Calculated properties

| Compound | System | Method | Remark | Work function shift ΔΦ on coating [eV] |
|---|---|---|---|---|
| bare Al(111) | ordered monolayer of the phosphonic acid C4H11O3P (R-PO(OH)2 → RPO3* + H2, R = butyl), 4.84 molecules per nm², 1 per cell | r2SCAN+rVV10 on rev-vdW-DF2 geometries | this kind of calculation missed its lab check; such changes were mostly too negative; a thicker slab binds a little more weakly; the molecules pull a cation off the surface, and may etch it | -1.92 |